| Compound | Symmetry | System | Method | Remark | Result | lab value |
|---|---|---|---|---|---|---|
| Mo4TaSe10 | P1, No. 1 | two-dimensional crystal, 1 ML | DFT (r2SCAN) | - | work function 5.60 eV | - |
| Bi4As3 | R-3m, No. 166 | lead-for-bismuth substitution (3-fold site), 1 in every 16 substituted | hybrid DFT (HSE06) | - | density of states within about 0.4 eV of the Fermi level 0.445 states/eV per atom | - |
| PtPdNi2 | P4/mmm | neutral Pd vacancy, 32-atom cell | DFT (PBEsol) | doubtful | net spin moment of the cell 16.58 μB | - |
| MoZr2Ge2 | P4/mbm, No. 127 | (100) surface plane, 6.8 Å thick | r²SCAN+SOC | doubtful: it includes the strain energy of another functional's geometry | surface energy 2.37 J/m² | - |
| wurtzite BAs | P63mc | - | hybrid DFT (HSE06) | - | lattice constant a 3.357 Å; lattice constant c 5.556 Å; density 5.251 g/cm³; mean distance to the nearest neighbour 2.060 Å; mean distance from As to its 4 nearest neighbours 2.065 Å | BAs (F-43m): density 5.22 g/cm³ |
| Ag3LaSb2 | P-3m1, No. 164 | (10-10) surface plane, 16.0 Å thick | hybrid DFT (HSE06) | doubtful: it includes the strain energy of another functional's geometry | surface energy 0.75 J/m² | - |
| Ru3WSi2 | P4/mmm, No. 123 | - | DFT (r2SCAN) | - | volume 13.1 Å³ per atom | - |
| In2Ti5Sb | I4/mmm, No. 139 | (100) surface plane, 10.4 Å thick | DFT (r2SCAN) | - | density of states within about 0.2 eV of the Fermi level 0.912 states/eV per atom | - |